{"compound": "Nb5B2P", "space_group": "I4/mcm", "method": "HSE06", "compression modulus [GPa]": 252}
{"compound": "Rb2SrSn2Se4", "space_group": "C2/m", "method": "PBEsol", "compression modulus [GPa]": 22}
{"compound": "Al₃Co₂Nb", "space_group": "P4/mmm", "method": "SevenNet-l3i5 (machine-learned potential)", "compression modulus [GPa]": 164}
{"compound": "InAl3P4", "space_group": "Pmm2", "method": "r2SCAN", "compression modulus [GPa]": 85}
{"compound": "YZnNiGe2", "space_group": "I-4m2", "method": "PBEsol", "compression modulus [GPa]": 114}
{"compound": "tetragonal H₄NBr", "method": "r²SCAN+D3(BJ)", "compression modulus [GPa]": 18, "observed": "H4NBr (cubic, Pm-3m): bulk modulus = 17.3 GPa (single crystal, 298 K)"}
{"compound": "Sc3CAs", "space_group": "Cmcm", "method": "PET-OMat-S (machine-learned potential)", "compression modulus [GPa]": 97}
{"compound": "Cu₃Co₃Pt₂", "space_group": "C222", "method": "MACE-MPA-0 (machine-learned potential)", "compression modulus [GPa]": 174}
{"compound": "Ti5IrGa2", "space_group": "I4/mmm", "method": "MACE-MPA-0 (machine-learned potential)", "compression modulus [GPa]": 130}
{"compound": "TaZr₂Si₂", "space_group": "P4/mbm", "method": "PET-OMat-S (machine-learned potential)", "compression modulus [GPa]": 153}
{"compound": "ordered ZnTe₀.₂₅Se₀.₇₅", "space_group": "R3̄m", "method": "PET-MAD-S 1.6+D3(BJ) (machine-learned potential)", "compression modulus [GPa]": 32}
{"compound": "In₅Rh₆La", "space_group": "Cmmm", "method": "MACE-MPA-0 (machine-learned potential)", "compression modulus [GPa]": 127}
{"compound": "Mo₅V₃", "space_group": "P4/mmm", "method": "PBEsol", "compression modulus [GPa]": 254}
{"compound": "TlBeCl₃", "space_group": "C2/m", "method": "PBEsol", "compression modulus [GPa]": 13}
{"compound": "WMo₇Ta", "space_group": "Imm2", "method": "SevenNet-0 (machine-learned potential)", "compression modulus [GPa]": 242}
{"compound": "Tl₂CuAgCl₆", "space_group": "I4/mmm", "method": "PBEsol", "compression modulus [GPa]": 33}
{"compound": "Pt₂Ta", "space_group": "Pnma", "method": "EAM (force field)", "remark": "doubtful: it relaxed to a cell whose proportions differ from the given one's by over 8%", "compression modulus [GPa]": 173}
{"compound": "LuYLa₂O₄Te₂", "space_group": "Amm2", "method": "SevenNet-l3i5 (machine-learned potential)", "compression modulus [GPa]": 63}
{"compound": "Cs2PtHgBr6", "space_group": "I4/mmm", "method": "PET-OMat-S (machine-learned potential)", "compression modulus [GPa]": 11}
{"compound": "ordered Zr₂Al₀.₅In₀.₅", "space_group": "Amm2", "method": "PBEsol", "compression modulus [GPa]": 109}
{"compound": "Al₂GaNP₂", "space_group": "Imm2", "method": "MACE-MPA-0 (machine-learned potential)", "compression modulus [GPa]": 103}
{"compound": "In₈La₂Sr₃Ba₃", "space_group": "I4/mmm", "method": "PBEsol", "compression modulus [GPa]": 33}
{"compound": "Al₃GaAsPSb₂", "space_group": "Cm", "method": "HSE06", "compression modulus [GPa]": 66}
{"compound": "In6PSb5", "space_group": "C2/m", "method": "MACE-MPA-0 (machine-learned potential)", "compression modulus [GPa]": 47}
{"compound": "BiAcK₂Te₄", "space_group": "P2/m", "method": "r2SCAN", "compression modulus [GPa]": 26}
{"compound": "GaAl₂WHf₂", "space_group": "C2/m", "method": "HISS", "compression modulus [GPa]": 163}
{"compound": "CrTa₂", "space_group": "I4/mmm", "method": "PBEsol", "compression modulus [GPa]": 223}
{"compound": "Ni₅Ti", "space_group": "F4̄3m", "method": "HSE06", "compression modulus [GPa]": 209}
{"compound": "Cu₅Pt₇", "space_group": "P4mm", "method": "PET-OMat-S (machine-learned potential)", "compression modulus [GPa]": 193}
{"compound": "Pd₄Pt₅Rh", "space_group": "P4/mmm", "method": "PET-MAD-S 1.6 (machine-learned potential)", "compression modulus [GPa]": 200}
{"compound": "Ti₂Cs₂Te₃Se", "space_group": "P1", "method": "HSE06", "compression modulus [GPa]": 11}
{"compound": "Ir₈Ta", "space_group": "I4/mmm", "method": "SevenNet-l3i5 (machine-learned potential)", "compression modulus [GPa]": 332}